## a Si vacancy with added H near the interface of SiO2 on the polar faces of 4H-SiC, 3.2 Å into the 4H-SiC from interface 1, the Si face, (0001), of 4H-SiC against SiO2
HSE06 results
remark: one site in one model; the passivant doesn't stay bonded at the defect; the defect moves or rebonds away from this site; this method missed its lab check
Fermi level above the 4H-SiC VBM at which charge states +3 and +1 have equal formation energy: 0.22 eV